Computed values

When PtAgCu [#156] is calculated with SevenNet-l3i5 (machine-learned potential), the bulk elastic modulus is 172 GPa.
We ran LDA on TiRuCu2 [#123] and found that its density of states within about 0.2 eV of the Fermi energy is 0.251 states/eV per atom and its mean Fermi velocity ⟨vF⟩ is 3.176 10⁵ m/s.
When ordered Mg0.8Hg0.2S [#160] is calculated with HSE06, the calculated VBM–CBM gap is 2.31 eV.
We ran PBEsol+DMFT on MgScNiCu [#216] and found that its maximum long-time d-shell magnetic moment in the paramagnetic phase is 0.075 μ_B, its largest equal-time local magnetic moment of any d shell is 0.956 μ_B and its quasiparticle mass enhancement factor m*/mb is 1.106.
When CsRbInGaO4 [I-4] is calculated with PET-MAD-S 1.6 (machine-learned potential), the volume is 18.7 Å3/atom.
We ran r2SCAN+rVV10 on MgBeZnSe3 [#156] (+2.4% shear strain between [1-100] and [0001]) and found that its strain energy is 0.744 meV/atom and its shear stress τ is 0.450 GPa.
When Zn3Al5 [#166] is calculated with MACE-MPA-0 (machine-learned potential), the formation energy from the elements is 0.02 eV/atom.
We ran PBEsol on MgZn3S2SeTe [Pm] and found that its bulk elastic modulus is 60 GPa.
When CoCuPt8 [Cmmm] is calculated with PBEsol, the bulk elastic modulus is 264 GPa.
We ran SevenNet-l3i5 (machine-learned potential) on Rh2In2Sn [P-3m1] (+3% biaxial strain in the (0001) plane, other dimensions held) and found that its strain energy is 24.86 meV/atom and its mean biaxial stress (tension positive) is 6.200 GPa.
We ran HSE06 on Cr5FeIr2N2 [#139] (remark: doubtful) and found that its volume is 13.0 Å3/atom.
We ran r2SCANh+SOC on MgGa2HfO6 [#146] (-2.4% uniaxial strain along [11-20]) and found that its calculated VBM–CBM gap is 5.28 eV.
We ran HSE06 on ZrTi2Ru [P4mm] and found that its bulk elastic modulus is 148 GPa.
When EuAgSeF [P4/nmm] (+1% uniaxial strain along [110]) is calculated with HSE06, the net magnetization is 1.75 μB per atom.
When CsKWO2F4 [#8] is calculated with LDA (remark: doubtful), the me* is 5.55 m₀.
When Ca4Pd4ZnAg [#12] is calculated with HSE06, the density of states within about 0.2 eV of the Fermi energy is 0.315 states/eV per atom.